{"compound": "Mg₃Pt₂CuGa₃", "space_group": "P-62m", "method": "DFT (PBEsol)", "remark": "doubtful", "N(E) within ~0.2 eV of E_F [states/eV per atom]": 0.394}
{"compound": "Y₃C", "space_group": "R-3c", "system": "in the unit cell of Y₃O", "method": "DFT (PBEsol)", "N(E) within ~0.2 eV of E_F [states/eV per atom]": 1.288}